We ran PET-MAD-S 1.6 (machine-learned potential) on Sn3Si6C in Cm, No. 8 and found that its bulk modulus is 79 GPa.